Simulation summary

half-monolayer (2×1) phase of O in triply coordinated sites on Mo(110), surface Mo atom (bonded to O and 10 Mo, and to C of the adsorbate; 1.1 Å below the adsorbate-free surface's top heavy atom) beside intact adsorbed benzaldehyde, surface coverage 0.89 nm⁻²; r²SCAN+rVV10; Mo-O bond distance 2.14 Å; d_min(Mo–Mo) 2.62 Å; max. Mo-Mo bond distance 3.22 Å; distance from surface Mo to the bonded C atom of the adsorbate 2.25 Å